Calculated properties

Formula & Symmetry & Case & Theory & Remark & Surface energy per unit area [J m-2] \\
\hline
Ta$_{2}$Si & Pnma & (100) face, 6.7 Å thick layer & MS-PBEl & doubtful: it includes the strain energy of another functional's geometry & 3.3 \\
WCr & Imma & (001) surface, 12.8 Å film & DFT (PBEsol) & - & 3.4 \\
CaCuBi & P4/nmm & (001) face, 13.8 Å thick layer & DFT (r2SCAN) & - & 0.4 \\
Pt2NiSi4 & R-3m & (11-20) surface, 3.8 Å film & hybrid DFT (HSE06) & doubtful: it includes the strain energy of another functional's geometry & 1.3 \\
TiMnCoGe & F$\bar{4}$3m & (110) face, 8.1 Å thick layer & optPBE-vdW & doubtful: it includes the strain energy of another functional's geometry & 2.1 \\
BaCa & P4/nmm & (101) surface, 8.3 Å film & r2SCAN+SOC & doubtful: it includes the strain energy of another functional's geometry & 0.4 \\
BaNi2Ge & P63/mmc & (10-10) surface, 10.7 Å film & DFT (PBEsol) & - & 1.3 \\
BaAuGe$_{2}$ & Cmcm & (001) face, 8.9 Å thick layer & SevenNet-0 (machine-learned potential) & - & 0.5 \\
VOF & Pnma & (001) surface, 10.3 Å film & DFT (LDA) & doubtful: it includes the strain energy of another functional's geometry & 2.2 \\
W3RuIr2 & P4/mmm & (101) surface, 8.0 Å film & vdW-DF-C09 & doubtful: it includes the strain energy of another functional's geometry & 4.0 \\
MgLa$_{2}$O$_{4}$ & Cmce & (110) face, 5.0 Å thick layer & DFT (r2SCAN) & - & 1.2 \\
SrCo$_{2}$GeN & Cmcm & (100) face, 5.8 Å thick layer & r2SCAN+rVV10 & - & 1.8 \\
Ruddlesden-Popper Rb$_{3}$Cd$_{2}$Cl$_{7}$ & - & (100) face, 7.8 Å thick layer & hybrid DFT (HSE06) & - & 0.2 \\
Mg2CdZn2Se5 & R3m & (11-20) surface, 4.1 Å film & DFT (PBEsol) & - & 0.3 \\
Y3C2 & P-3m1 & (11-20) surface, 5.4 Å film & hybrid DFT (HSE06) & doubtful: it includes the strain energy of another functional's geometry & 1.7 \\
CsPdTe & C2/m & (010) surface, 4.6 Å film & DFT (LDA) & doubtful: it includes the strain energy of another functional's geometry & 0.7 \\
Mg$_{2}$MnPd$_{3}$ & P$\bar{3}$m1 & (10$\bar{1}$0) face, 7.6 Å thick layer & SevenNet-l3i5 (machine-learned potential) & not the ground state & 1.3 \\
TiCrC & R3m & (11$\bar{2}$0) face, 5.9 Å thick layer & DFT (PBEsol) & - & 3.2 \\
Cs$_{3}$VO$_{2}$S$_{2}$ & Imm2 & (100) face, 9.8 Å thick layer & hybrid DFT (HSE06) & doubtful: it includes the strain energy of another functional's geometry & 0.1 \\
Sr$_{3}$Al$_{2}$SnGe & Imm2 & (100) face, 10.8 Å thick layer & SevenNet-0 (machine-learned potential) & - & 0.6 \\
MoMn2B4 & Immm & (100) surface, 4.5 Å film & DFT (PBEsol) & - & 3.5 \\
Zr$_{3}$CAs & Cmcm & (110) face, 10.0 Å thick layer & hybrid DFT (HSE06) & doubtful: it includes the strain energy of another functional's geometry & 2.3 \\
WCo & R$\bar{3}$m & (11$\bar{2}$0) face, 5.4 Å thick layer & optB88-vdW & doubtful: it includes the strain energy of another functional's geometry & 2.8 \\
LuBiO$_{2}$ & R$\bar{3}$m & (11$\bar{2}$0) face, 5.1 Å thick layer & MACE-MPA-0 (machine-learned potential) & - & 1.1 \\
Hf$_{4}$PdCu & P4/mmm & (110) face, 9.0 Å thick layer & DFT (r2SCAN) & - & 2.0 \\
MgCdZnSe$_{3}$ & Imm2 & (010) face, 4.2 Å thick layer & PET-OMat-S (machine-learned potential) & - & 0.3 \\
Mg$_{2}$Rh$_{3}$In & P4/mmm & (110) face, 8.9 Å thick layer & rev-vdW-DF2 & doubtful: it includes the strain energy of another functional's geometry & 1.7 \\
Cs$_{2}$PbSn$_{2}$Te$_{4}$ & C2/m & (010) face, 4.4 Å thick layer & PET-MAD-S 1.6 (machine-learned potential) & - & 0.2 \\
Ag$_{2}$GeS$_{2}$Te & Imm2 & (010) face, 11.9 Å thick layer & SevenNet-l3i5 (machine-learned potential) & - & 0.2 \\
Rh2NiAl4 & R-3m & (0001) surface, 6.7 Å film & HISS & doubtful: it includes the strain energy of another functional's geometry & 1.7 \\
ScBiO$_{4}$ & P2/c & (001) face, 10.6 Å thick layer & hybrid DFT (HSE06) & - & 1.3 \\
Ga5N2P2As & Imm2 & (100) surface, 3.6 Å film & DFT (PBEsol) & - & 0.6 \\